Computed values

Li4H16As3PC4O12 in P1, no. 1 was studied in r2SCAN+D3(BJ) (remark: doubtful: the cell isn't fully relaxed), where its alloy formation enthalpy from the P21/c parent compounds LiH4PCO3 and LiH4AsCO3 equals 0.450 meV per atom.